Simulation summary

crystal  system  method  remark  result
In atom inserted into amorphous SiOCN containing 11% H  +2 charge state, Fermi level at the middle of the gap, averaged over supercells using the most stable site in each  DD-PBE0 on r2SCAN geometries  not checked against measurements; the glass is a bond-switching model; charge or spin leaves the guest in some cells  solution energy (against a free In atom) 1.00 eV
ZrO2 in the polar orthorhombic (Pca2₁) phase with anion-site N (3.12%) and compensating vacancies on 1.56% of the O sites  unstressed, Zr32O61N2 simulation cell, polarization switching of 32 f.u. along the lowest unconstrained path identified  DFT-r2SCAN  not checked against measurements; its saddle is one of uniform reversal  switching barrier 30.8 meV per formula unit
initially bare TiN(100), then modified (N replaced by 2 O: 5.6 per nm²)  recoil ejection of O from the surface, O recoil perpendicular to and away from the surface, site 0.02 Å below the outermost atom, 2 O–Ti surface bonds, cell area 0.71 nm², 0 K  RPBE on r2SCAN geometries  not checked against measurements  frozen-atom removal energy (to take neutral O far away with every atom frozen) 7.77 eV
gas-phase oxidative addition MoCp(CO)(NO) + Si2H6 → Mo(SiH3)2Cp(CO)(NO)  -  r2SCAN-D4//ωB97X-D3(BJ) (ωB97X-V for some structures)  the same calculation in ωB97M-V missed its lab check on transition metals' reaction enthalpies  reaction enthalpy at 298 K -181.5 kJ/mol